{"compound": "Zn3S2Se", "space_group": "P31m", "system": "(10-10) surface, 11.5 Å film", "method": "DFT (LDA)", "electron affinity [eV]": 3.94}
{"compound": "NiAs-type cobaltous sulfide", "space_group": "No. 194", "method": "HISS", "calculated band gap [eV]": 0.00}
{"compound": "dibarium silicate (Ba2SiO4)", "space_group": "No. 11", "system": "(010)-oriented surface, t_film = 11.4 Å", "method": "DFT-PBEsol", "electron affinity [eV]": 1.62}
{"compound": "iron trigallide (FeGa3)", "space_group": "No. 136", "system": "Pt incorporated on the Fe sublattice, 1-in-8 replacement", "method": "DFT-r2SCAN", "remark": "doubtful", "net spin moment of the cell [μB]": 2, "largest spin moment on one atom [μB]": 1.129}
{"compound": "CsCu2Cl2I", "space_group": "P21/m", "system": "(100) surface, 21.2 Å film", "method": "GAM", "remark": "doubtful: it includes the strain energy of another functional's geometry", "surface energy [J/m2]": 0.13}
{"compound": "In3Ni2", "space_group": "No. 164", "system": "Cr incorporated on the In sublattice (11-fold site), 1-in-18 replacement", "method": "r2SCAN+rVV10", "density of states within about 0.4 eV of the Fermi level [states/eV per atom]": 0.381, "spin polarisation near the Fermi level [%]": 8.57, "net spin moment of the cell [μB]": 4.062, "largest spin moment on one atom [μB]": 3.625}
{"compound": "CdCl2O2Pb2", "space_group": "No. 12", "method": "B3PW91", "calculated band gap [eV]": 3.74}
{"compound": "CGa2Mo2", "space_group": "No. 194", "method": "optPBE-vdW", "density of states within about 0.4 eV of the Fermi level [states/eV per atom]": 0.439}